DFT results

Crystal  Space group  System  Theory  Remark  Result  experiment
boron nitride  No. 187  2D form, thickness of 4 layers  rVV10  doubtful  electron affinity 1.6 eV  BN (cubic, F-43m): electron affinity = -0.3 eV
skutterudite-type nickel triphosphide  -  -  DFT-PBEsol  -  density of states within about 0.4 eV of the Fermi level 0.408 states/eV per atom  -
HfTiSi$_4$  No. 38  -  SevenNet-l3i5 (machine-learned potential)  -  shear modulus (Hill average) 75.64 GPa; Young's modulus (Hill average) 194.1 GPa  -
CoAl$_6$ (100)  No. 139  d$_{slab}$ = 7.0 Å  DFT-PBEsol  -  work function 4.0 eV  -
Bi$_3$Se$_2$S (11-20)  No. 164  d$_{slab}$ = 9.0 Å  DFT-PBEsol  doubtful  density of states within about 0.2 eV of the Fermi level 0.421 states/eV per atom  -
tantalum phosphide (11-20)  No. 187  d$_{slab}$ = 10.0 Å  DFT-PBE  -  mean distance to the nearest neighbour 2.505 Å; distance between the film's outermost nuclei 8.474 Å; shortest distance between two atoms 2.468 Å  -
NbWS$_4$  No. 187  vanadium-for-Nb substitution, 1 out of 4  PBE+rVV10L  -  density of states within about 0.4 eV of the Fermi level 0.345 states/eV per atom; spin polarisation near the Fermi level -8.42 %; largest spin moment on one atom 0.694 μB  -
platinum disulfide  No. 164  -  DFT-r2SCAN  doubtful: it includes the strain energy of another functional's geometry  formation energy -0.4 eV per atom  formation enthalpy = -26 kcal/mol (298 K)
molybdenum dinitride  No. 194  Nb$_{\mathrm{Mo}}$, 1 out of 8  DFT-PBE  doubtful: it includes the strain energy of another functional's geometry  substitution energy -0.5 eV  -
YCI  C2/m  -  SCAN  -  density of states within about 0.4 eV of the Fermi level 0.246 states/eV per atom  -
Si$_5$Ge$_3$Sn$_2$  No. 44  -  PET-MAD-S 1.6 (machine-learned potential)  -  formation energy 0.1 eV per atom  -
rocksalt germanium carbide (001)  -  d$_{slab}$ = 10.9 Å  revPBE  doubtful: it includes the strain energy of another functional's geometry  surface energy 0.4 J/m²  -
GeSi$_3$O$_8$  No. 65  B$_{\mathrm{Si}}$ (site 2 of 2), 1 out of 6  MACE-MPA-0 (machine-learned potential)  -  substitution energy 3.8 eV  -
Ba$_2$ZrSnO$_6$  No. 123  V$_{\mathrm{O}}$[0] (next to 2 Sn), 30 atoms per supercell  DFT-r2SCAN  -  mean outward shift of the defect site's first shell of neighbours -0.164 Å; largest shift of a host atom 0.332 Å  -
Y6TaNbO14  C2/m  -  DFT-PBEsol  -  calculated band gap 3.0 eV  -
Sn$_3$GeO$_8$  No. 71  V$_{\mathrm{Sn}}$[0] (site 2 of 2), 24 atoms per supercell  DFT-HSE06  doubtful  calculated widest gap near the Fermi level 0.923 eV  -